DFT results

Formula & Symmetry & System & Theory & Remark & γ_surf [J/m²] \\
\hline
In-Sn compound In4Sn & P4/nbm, no. 125 & (100) surface, d_slab = 12.9 Å & LDA & doubtful: it includes the strain energy of another functional's geometry & 0.7 \\
Zr3SiN & Cmcm, no. 63 & (100) surface, d_slab = 5.1 Å & PBEsol & - & 2.4 \\